Within PET-OMAD-S (machine-learned potential), ordered Cd0.75Zn0.25S0.25Te0.75 (R3m) is found to have an elastic constant C44 of 13.96 GPa, a Poisson's ratio (Hill average) of 0.337, a longitudinal speed of sound in a polycrystal of 3.461 km/s, a transverse speed of sound in a polycrystal of 1.714 km/s and an elastic Debye temperature of 184.1 K.
Pb7Ge4Si (P3m1) was studied in PET-OMat-S (machine-learned potential), where its elastic constant C44 equals 5.71 GPa, its Poisson's ratio (Hill average) equals 0.396, its longitudinal speed of sound in a polycrystal equals 2.468 km/s, its transverse speed of sound in a polycrystal equals 1.022 km/s and its elastic Debye temperature equals 106.4 K.
Within PET-OMAD-S (machine-learned potential), ordered W0.5Mo0.5Ge0.5Si1.5 (P4/mmm) is found to have an elastic constant C44 of 155.1 GPa, a Poisson's ratio (Hill average) of 0.192, a longitudinal speed of sound in a polycrystal of 6.790 km/s, a transverse speed of sound in a polycrystal of 4.191 km/s and an elastic Debye temperature of 575.2 K.
InGa5Bi6 (P3m1) was studied in DFT-PBEsol, where its elastic constant C44 equals 14.23 GPa, its Poisson's ratio (Hill average) equals 0.326, its longitudinal speed of sound in a polycrystal equals 2.910 km/s, its transverse speed of sound in a polycrystal equals 1.479 km/s and its elastic Debye temperature equals 154.1 K.
Within DFT-r2SCAN, In4BPSb4 (R3m) is found to have an elastic constant C44 of 23.59 GPa, a Poisson's ratio (Hill average) of 0.293, a Vickers hardness (empirical estimate) of 3.736 GPa, a longitudinal speed of sound in a polycrystal of 3.921 km/s, a transverse speed of sound in a polycrystal of 2.122 km/s and an elastic Debye temperature of 227.2 K.
NaZnAsO4 (sodium zinc arsenate) (I-4) was studied in SevenNet-0 (machine-learned potential), where its elastic constant C44 equals 20.58 GPa, its Poisson's ratio (Hill average) equals 0.340, its longitudinal speed of sound in a polycrystal equals 4.417 km/s, its transverse speed of sound in a polycrystal equals 2.174 km/s and its elastic Debye temperature equals 290.6 K.
Ta3VCr8 (P-4m2) was studied in PET-OMat-S (machine-learned potential), where its elastic constant C44 equals 70.16 GPa, its Poisson's ratio (Hill average) equals 0.370, its longitudinal speed of sound in a polycrystal equals 5.613 km/s, its transverse speed of sound in a polycrystal equals 2.546 km/s and its elastic Debye temperature equals 358.5 K.
Within PET-MAD-S 1.6+D3(BJ) (machine-learned potential), FrLuS2 (P63/mmc) is found to have an elastic constant C44 of 18.41 GPa, a Poisson's ratio (Hill average) of 0.265, a longitudinal speed of sound in a polycrystal of 3.455 km/s, a transverse speed of sound in a polycrystal of 1.953 km/s and an elastic Debye temperature of 212.5 K.
Within MACE-MPA-0 (machine-learned potential), RhCu2Al (P4/mmm) is found to have an elastic constant C44 of 102.2 GPa, a Poisson's ratio (Hill average) of 0.353, a longitudinal speed of sound in a polycrystal of 5.481 km/s, a transverse speed of sound in a polycrystal of 2.615 km/s and an elastic Debye temperature of 372.9 K.
Within EAM (force field), TaCu5 (P-62m) is found to have an elastic constant C44 of 43.41 GPa, a Poisson's ratio (Hill average) of 0.331, a longitudinal speed of sound in a polycrystal of 4.253 km/s, a transverse speed of sound in a polycrystal of 2.138 km/s and an elastic Debye temperature of 308.7 K.
Within PET-MAD-S 1.6+D3(BJ) (machine-learned potential), AgInCl4 (I-4) is found to have an elastic constant C44 of 5.10 GPa, a Poisson's ratio (Hill average) of 0.372, a longitudinal speed of sound in a polycrystal of 2.174 km/s, a transverse speed of sound in a polycrystal of 0.981 km/s and an elastic Debye temperature of 107.7 K.
ordered Hf0.5Zr0.5Mo (P4/mmm) was studied in DFT-HSE06, where its elastic constant C44 equals -17.36 GPa.
Within PET-OMAD-S (machine-learned potential), defect chalcopyrite zinc aluminum selenide is found to have an elastic constant C44 of 37.41 GPa, a Poisson's ratio (Hill average) of 0.234, a longitudinal speed of sound in a polycrystal of 4.187 km/s, a transverse speed of sound in a polycrystal of 2.469 km/s and an elastic Debye temperature of 284.2 K.
half-Heusler HfCoBi was studied in DFT-PBEsol, where its elastic constant C44 equals 60.14 GPa, its Poisson's ratio (Hill average) equals 0.277, its longitudinal speed of sound in a polycrystal equals 4.250 km/s, its transverse speed of sound in a polycrystal equals 2.361 km/s and its elastic Debye temperature equals 293.0 K.
Within SevenNet-l3i5 (machine-learned potential), CsBiF4 (P4/mmm) is found to have an elastic constant C44 of 16.05 GPa, a Poisson's ratio (Hill average) of 0.297, a longitudinal speed of sound in a polycrystal of 3.809 km/s, a transverse speed of sound in a polycrystal of 2.048 km/s and an elastic Debye temperature of 254.1 K.
SbInSe2 (Cm) was studied in DFT-PBEsol (remark: doubtful: it relaxed to a cell whose proportions differ from the given one's by over 8%), where its elastic constant C44 equals 16.80 GPa, its Poisson's ratio (Hill average) equals 0.301, its longitudinal speed of sound in a polycrystal equals 3.035 km/s, its transverse speed of sound in a polycrystal equals 1.620 km/s and its elastic Debye temperature equals 179.7 K.
Zn2SiO4 (zinc silicate) (I-42m) was studied in MACE-MPA-0 (machine-learned potential), where its elastic constant C44 equals 54.96 GPa, its Poisson's ratio (Hill average) equals 0.335, its longitudinal speed of sound in a polycrystal equals 6.026 km/s, its transverse speed of sound in a polycrystal equals 3.000 km/s and its elastic Debye temperature equals 427.5 K. Measurements on Zn2SiO4 (willemite, R-3) find a Debye temperature of 815 K (298 K, calorimetric, effective value from room-temperature heat capacity).
Within PET-MAD-S 1.6 (machine-learned potential), LaPdGa2Al4 (P4/mmm) is found to have an elastic constant C44 of 62.28 GPa, a Poisson's ratio (Hill average) of 0.233, a longitudinal speed of sound in a polycrystal of 5.406 km/s, a transverse speed of sound in a polycrystal of 3.191 km/s and an elastic Debye temperature of 395.8 K.
FrScO2 (P63/mmc) was studied in PET-MAD-S 1.6 (machine-learned potential), where its elastic constant C44 equals 20.54 GPa, its Poisson's ratio (Hill average) equals 0.328, its longitudinal speed of sound in a polycrystal equals 4.925 km/s, its transverse speed of sound in a polycrystal equals 2.489 km/s and its elastic Debye temperature equals 320.9 K.
Within MACE-MPA-0 (machine-learned potential), Ni4CuAl3 (P4/mmm) is found to have an elastic constant C44 of 115.3 GPa and a Poisson's ratio (Hill average) of 0.339.
BaCdGa (P63/mmc) was studied in PET-OMAD-S (machine-learned potential), where its elastic constant C44 equals 16.80 GPa, its Poisson's ratio (Hill average) equals 0.303, its longitudinal speed of sound in a polycrystal equals 2.735 km/s, its transverse speed of sound in a polycrystal equals 1.453 km/s and its elastic Debye temperature equals 156.4 K.
FrRb2Ag3As2 (R-3m) was studied in PET-MAD-S 1.6 (machine-learned potential), where its elastic constant C44 equals 12.93 GPa, its Poisson's ratio (Hill average) equals 0.311, its longitudinal speed of sound in a polycrystal equals 2.514 km/s, its transverse speed of sound in a polycrystal equals 1.317 km/s and its elastic Debye temperature equals 138.4 K.
Ti2V3Fe (R-3m) was studied in PET-OMat-S (machine-learned potential), where its elastic constant C44 equals 71.71 GPa, its Poisson's ratio (Hill average) equals 0.338, its longitudinal speed of sound in a polycrystal equals 6.422 km/s, its transverse speed of sound in a polycrystal equals 3.175 km/s and its elastic Debye temperature equals 437.7 K.
ZnNi2Cu3 (P6/mmm) was studied in PET-OMat-S (machine-learned potential), where its elastic constant C44 equals 52.09 GPa, its Poisson's ratio (Hill average) equals 0.302, its longitudinal speed of sound in a polycrystal equals 5.231 km/s, its transverse speed of sound in a polycrystal equals 2.785 km/s and its elastic Debye temperature equals 394.5 K.
ZnLa2 (P4/mmm) was studied in MACE-MPA-0 (machine-learned potential), where its elastic constant C44 equals 27.24 GPa, its Poisson's ratio (Hill average) equals 0.256, its longitudinal speed of sound in a polycrystal equals 3.178 km/s, its transverse speed of sound in a polycrystal equals 1.820 km/s and its elastic Debye temperature equals 194.1 K.
ordered In1.5Ga1.5N2As (P3m1) was studied in PET-MAD-S 1.6+D3(BJ) (machine-learned potential), where its elastic constant C44 equals 30.93 GPa, its Poisson's ratio (Hill average) equals 0.348, its longitudinal speed of sound in a polycrystal equals 5.069 km/s, its transverse speed of sound in a polycrystal equals 2.450 km/s and its elastic Debye temperature equals 321.4 K.
Within MACE-MPA-0 (machine-learned potential), MnFe2CuN (P4/mmm) is found to have an elastic constant C44 of 68.68 GPa, a Poisson's ratio (Hill average) of 0.294, a longitudinal speed of sound in a polycrystal of 6.219 km/s, a transverse speed of sound in a polycrystal of 3.360 km/s and an elastic Debye temperature of 502.8 K.
Within PET-OMAD-S (machine-learned potential), MgNi2Al (P4/mmm) is found to have an elastic constant C44 of 93.34 GPa, a Poisson's ratio (Hill average) of 0.335, a longitudinal speed of sound in a polycrystal of 5.808 km/s, a transverse speed of sound in a polycrystal of 2.894 km/s and an elastic Debye temperature of 416.2 K.
Mg3Al2O6 (R3m) was studied in PET-MAD-S 1.6 (machine-learned potential), where its elastic constant C44 equals 57.89 GPa, its Poisson's ratio (Hill average) equals 0.338, its longitudinal speed of sound in a polycrystal equals 8.653 km/s, its transverse speed of sound in a polycrystal equals 4.285 km/s and its elastic Debye temperature equals 655.0 K.
AlRu2B2 (P4/mbm) was studied in MACE-MPA-0 (machine-learned potential) (remark: doubtful: it relaxed to a cell whose proportions differ from the given one's by over 8%), where its elastic constant C44 equals 115.2 GPa and its Poisson's ratio (Hill average) equals 0.353.
Within PET-OMat-S (machine-learned potential), RuGa2Al6 (P-62m) is found to have an elastic constant C44 of 36.53 GPa, a Poisson's ratio (Hill average) of 0.318, a longitudinal speed of sound in a polycrystal of 5.407 km/s, a transverse speed of sound in a polycrystal of 2.792 km/s and an elastic Debye temperature of 366.9 K.
Within optPBE-vdW, MgScRh (I4mm) is found to have an elastic constant C44 of 51.34 GPa, a Drude plasma energy (mean over directions) of 2.059 eV, a Drude plasma energy (in the basal plane) of 1.849 eV, a resistivity times mean free path, ρλ (mean over directions) of 40.85 10⁻¹⁶ Ω m², a resistivity times mean free path, ρλ (in the basal plane) of 47.13 10⁻¹⁶ Ω m² and a Poisson's ratio (Hill average) of 0.291.